Formula  Symmetry  Case  Method  Remark  Result
Sb4Se3Te3  -  S substituting for Te (site 3 of 3) in a sheet, 1 in 6  r²SCAN  -  substitution energy -0.1 eV
monoclinic HfO2  P21/c  Si substituting for Hf, 1 in 8  GGA-PBEsol  -  substitution energy 4.2 eV
B2 AlRu  Pm-3m  (110) facet, 8.4 Å film  DFT-LDA  -  mean distance to the nearest neighbour 2.544 Å; distance between the film's outermost nuclei 6.272 Å; shortest distance between two atoms 2.538 Å
ordered Mg0.5Zn0.5Al2O4  I-4m2  -  PBE0@PBE  -  calculated widest gap near the Fermi level 7.136 eV; calculated gap between filled and empty levels 7.136 eV
Zn3Mn  P6_3/mmc  (0001) facet, 6.5 Å film  vdW-DF  -  work function 4.1 eV
InCuPI  R3m  (11-20) facet, 14.5 Å film  DFT-LDA  -  ionization energy 5.1 eV
Sc3InN4  R-3m  (11-20) surface, 8.1 Å film  optB88-vdW  -  electron affinity 3.5 eV
NiCoSi2  P2_1  (100) facet, 8.9 Å film  MACE-MPA-0 (machine-learned potential)  -  surface energy 2.0 J/m2
FeCo  C2/m  neutral Co vacancy (14-fold site), 24-atom cell  GGA-PBE  -  density of states within about 0.4 eV of the Fermi level 0.759 states/eV per atom; spin polarisation near the Fermi level -51.72 %; net spin moment of the cell 50.76 μB; largest spin moment on one atom 2.767 μB
ordered In0.8Ga0.2As  R3m  -  MACE-MPA-0+D3(BJ) (machine-learned potential)  -  bulk modulus 58 GPa
molysite (FeCl3)  R-3  2D sheet, 1 layer  r2SCAN+rVV10  not the ground state  largest spin moment on one atom 3.997 μB
ordered Hf0.5Zr0.5O2  Pmmn  (100) facet, 5.4 Å film  GGA-PBE  -  calculated band gap 2.6 eV